DFT results

Crystal	Case	Functional	Remark	Result
amorphous SiO2 surface bearing 4.1 OH per square nanometre	etch step (*O)3Si(OH) + HF(g) + HF(g) → (*O)2SiF(OH) + *OH + HF(g) (HF breaking the Si-O back bond, with a second HF as the proton's relay), reactant-state bonds at one Si centre: r(Si–O) = 1.60/1.63/1.64/1.64 Å, cell area = 1.45 nm²	rev-vdW-DF2//r2SCAN+rVV10	not checked against measurements; one patch of a glass that a learned potential made; one site of one small amorphous model; the surface is metastable, as it has a lower form	co-adsorption energy of both molecules before reaction (negative if bound) -0.92 eV; reaction energy (from the separated reactants to the separated products) -0.92 eV; reaction energy (from the separated reactants to the separated products, at the best site found) -1.55 eV; reaction energy (from the separated reactants to the adsorbed products, before desorption) -1.13 eV
Si(110), with one H on each top Si atom	etch step (*Si)(*SiH)SiF2 + HF(g) + NH3(g) → (*SiH)SiF3 + *SiH + NH3(g) (HF breaking the Si-Si back bond, with NH3 as the proton's relay; once the site has reacted with 1 HF), 1.25 nm² cell	rev-vdW-DF2//r2SCAN+rVV10	not checked against measurements	co-adsorption energy of both molecules before reaction (negative if bound) -0.96 eV; reaction energy (from the separated reactants to the separated products) -1.81 eV; reaction energy (from the separated reactants to the adsorbed products, before desorption) -2.06 eV; desorption energy of the gaseous product 0.25 eV
β-Si3N4(0001) with NH2 and NH coverages of 6.0 and 6.0 nm⁻²	etch step (*N)2(*NH)Ti(NH2) + HF(g) + H2O(g) → (*N)2(*NH)TiF + H2O(g) + NH3(g) (HF replacing NH2, with H2O as the proton's relay; Ti in place of the reacting Si atom), cell area 1.50 nm²	HSE06-D3(BJ)//r2SCAN+rVV10	not checked against measurements	co-adsorption energy of both molecules before reaction (negative if bound) -1.27 eV; reaction energy (from the separated reactants to the separated products) -1.25 eV; reaction energy (from the separated reactants to the adsorbed products, before desorption) -2.00 eV; desorption energy of both gaseous products 0.75 eV